First-principles data

Task: estimate the r²SCAN+rVV10 result for ZnAu2Cl8 (C2/c, No. 15).
Answer: nearest neighbours (Au–Cl) 2.28 Å and nearest neighbours (Zn–Cl) 2.45 Å

Task: estimate the r2SCAN result for ZrTi2Nb (P4/mmm).
Answer: mean Bader charge (Zr) 0.22 e, mean Bader charge (Ti) 0.41 e and mean Bader charge (Nb) -1.03 e

Task: estimate the r²SCAN+rVV10 result for C10H22Cl4N2Pd (P21/c, No. 14).
Answer: mean Bader basin volume (N) 10.3 Å³, mean Bader basin volume (H) 5.8 Å³, mean Bader basin volume (Pd) 19.8 Å³, mean Bader basin volume (C) 7.9 Å³ and mean Bader basin volume (Cl) 28.9 Å³

Q: What does r2SCAN give for Eu2Zn(BO3)2 (C2/m, No. 12)?
A: The mean electron mass is 0.55 m_e.

Q: What does r2SCAN give for Ni10GeB3 (Fm-3m)?
A: The states at the Fermi level is 0.32 per eV per atom.

Q: What does r²SCAN+rVV10 give for NpH3CPO5 (P-1, No. 2)?
A: The net moment is 0.00 μB/atom.

Task: estimate the r²SCAN+rVV10 result for AsN (Cm, No. 8).
Answer: mean Bader charge (As) 0.02 e and mean Bader charge (N) -0.02 e

Task: estimate the r2SCAN result for ScHf3Ti2 (P-62m, No. 189).
Answer: states at Fermi level with spin-orbit coupling 0.61 per eV per atom and cohesive energy with spin-orbit coupling 5.20 eV/atom

Task: estimate the r2SCAN result for Mn2Ru3Al (Cmmm, No. 65).
Answer: largest spin moment within a sphere 3.34 μB

Task: estimate the r²SCAN+rVV10 result for Cs2GeBr5F (I4mm).
Answer: volume 32.4 Å³/atom

Q: What does r²SCAN shifted to the HSE06 gap give for B-Nb2O5?
A: The refractive index at long wavelengths is 2.30, the electronic permittivity is 5.29, the refractive index at 589 nm is 2.38, the birefringence at long wavelengths is 0.180, the birefringence at 589 nm is 0.213 and the Abbe number is 22.
When it is measured, the refractive index is 2.64 (B, at 632.8 nm).

Task: estimate the r²SCAN+rVV10 result for Sr3Ce2ThBi6 (C2/m).
Answer: sizes of spin moments (with spin-orbit coupling, Ce) 0.80 μB